Calculated properties

Experimentally, SiC (cubic, F-43m) has an ionisation energy of 7 eV (photoemission threshold). When the (01-12) surface of 21R-SiC (R3m) (ending in Si over C, Si, C and Si, from the bulk band edges) is calculated with HSE06 hybrid DFT, the VBM depth below vacuum is 6.46 eV.
We ran HSE06 hybrid DFT on a WCrLaCaO6(10-1) slab (Pc, #7) (top layer half a layer of O, then O, CaLaCrW, O, 2 O and 2 O, from the bulk band edges) and found that its VBM depth below vacuum is 3.94 eV.
When a M-TaYO4(010) slab (top layer 2 O, then Y, from the bulk band edges) is calculated with HSE06 hybrid DFT, the VBM depth below vacuum is 8.60 eV.
When the (110) face of oldhamite (CaS) (top layer CaS, then CaS, from the bulk band edges) is calculated with HSE06 hybrid DFT, the VBM depth below vacuum is 5.47 eV.
We ran r2SCAN meta-GGA on a Ta2ZnO6(110) slab (Imm2, #44) (top layer half a layer of O, then O and Ta, from the bulk band edges) and found that its VBM depth below vacuum is 7.62 eV.
We ran HSE06 hybrid DFT on an YAsTe(102) slab (Pnma, #62) (top layer half a layer of As, then Te, from the bulk band edges) and found that its VBM depth below vacuum is 5.54 eV.
When a SnRhS(010) slab (P21/c, #14) (top layer SnS, then Rh, from the bulk band edges) is calculated with r2SCAN meta-GGA, the VBM depth below vacuum is 4.98 eV.
When a wolframite-type VInO4(001) slab (P2/c, #13) (top layer O, then O, from the bulk band edges) is calculated with r2SCAN meta-GGA, the VBM depth below vacuum is 8.50 eV.
When an In3Ru(001) slab (P42/mnm, #136) (top layer In, then In, from the bulk band edges) is calculated with HSE06 hybrid DFT, the VBM depth below vacuum is 3.91 eV.
When an In3Cu3SiSe8(102) slab (P-4, #81) (top layer Se, then Cu and In2Se3, from the bulk band edges) is calculated with HSE06 hybrid DFT, the VBM depth below vacuum is 6.11 eV.
When a SnSr4Se5(100) slab (I4, #79) (top layer half a layer of SnSe, then SrSe, from the bulk band edges) is calculated with r2SCAN+rVV10, the VBM depth below vacuum is 4.42 eV.
We ran r2SCAN+rVV10 on a TiBa4As4(100) slab (P-43n, #218) (top layer 4 Ba (out of Ba4As2), then 2 Ba, 2 As, 4 As and 3 Ti, from the bulk band edges) and found that its VBM depth below vacuum is 2.70 eV.
We ran r2SCAN meta-GGA on a Ga2Ru(010) slab (Fddd, #70) (top layer Ga, then Ru, from the bulk band edges) and found that its VBM depth below vacuum is 4.56 eV.
We ran HSE06 hybrid DFT on a Sn3PbTe4(010) slab (Cmmm, #65) (top layer PbSnTe2, then Sn2Te2, from the bulk band edges) and found that its VBM depth below vacuum is 3.78 eV.
When the (010) surface of CsCu2Br3 (Cmcm) (ending in Cs over Br, from the bulk band edges) is calculated with HSE06 hybrid DFT, the VBM depth below vacuum is 5.35 eV.
When a PdAs2O6(0001) slab (P-31m, #162) (top layer half a layer of Pd, then 3 O, from the bulk band edges) is calculated with r2SCAN meta-GGA, the VBM depth below vacuum is 6.04 eV.